Ni2Ru5FeCo8 [I-42m, No. 121]; HSE06 (remark: doubtful: it includes the strain energy of another functional's geometry); energy of mixing from Co4Fe3Ni and Co4Ru3Ni in the P-4m2 structure 22.20 meV/atom